DFT results

According to HISS, the (10-10) surface of trigonal Cs2SnCl6 in P-3m1 (12.5 Å thick film) has a calculated band gap of 4.91 eV. In experiments on bulk Cs2SnCl6 (vacancy-ordered double perovskite, Fm-3m), the band gap is 3.9 eV.